HfO2 [Pca21], Y on Hf's site next to interstitial H, charge +1, C1 symmetry, atom: the defect's H, with 1 O and 2 Hf as neighbours by r2SCAN meta-GGA => H···O distance to the nearest acceptor that the O–H bond points toward 1.98 Å, O···O distance to the nearest acceptor that the O–H bond points toward 2.67 Å, O-H···O angle to the nearest acceptor that the O-H bond points toward 125 °
rhombohedral perovskite LaAlO3, interstitial H paired with the Al vacancy, charge -2, C1 symmetry, atom: the defect's H, with 1 O and 4 La as neighbours by r2SCAN meta-GGA (remark: the structure changed as it relaxed) => H···O distance to the nearest acceptor that the O–H bond points toward 2.14 Å, O···O distance to the nearest acceptor that the O–H bond points toward 2.8 Å, O-H···O angle to the nearest acceptor that the O-H bond points toward 123 °